Simulation summary

ScB2N3 [No. 12], in the unit cell of AlB2N3 / LDA (remark: doubtful: the cells may differ in a second way, such as a distortion that only some of them made, so their differences needn't come from the stated change) / hole effective mass (harmonic mean over directions) 2.014 mₑ